DFT results

According to r2SCAN+rVV10, an unsupported 6-cation-layer ZrO2 (110) slab cleaved from the tetragonal P42/nmc phase (indexed in a 3.6 × 3.6 × 5.2 Å basis, double-sided H2O adsorption, 3 per side per 26 Å² cell) (remark: not checked against measurements) has a surface stress along the cell's 5.08 Å edge (positive if tensile) of -0.67 N/m, a surface stress perpendicular to the cell's 5.08 Å edge (positive if tensile) of 0.25 N/m and a magnitude of the shear surface stress along the cell's 5.08 Å edge of 0.01 N/m.